- a-In-Zn-O (cation ratio In:Zn = 1:2), In atom (bonded to 6 O; 3.62 Å from the defect) at an O vacancy holding one H (charge -1; as H on metal; the missing O was bonded to 1 In and 2 Zn; nearest metals Zn at 1.8 Å, Zn at 2.0 Å, In at 2.2 Å, In at 3.2 Å and Zn at 3.3 Å): HSE06 on r²SCAN geometries (remark: such values missed their lab check, which had only other elements; a learned potential made the glass; it may ionize in a larger cell; metals trap two of the electrons, and in HSE06 such forms are almost never as stable as charge +1) ¹¹⁵In C_Q 129 MHz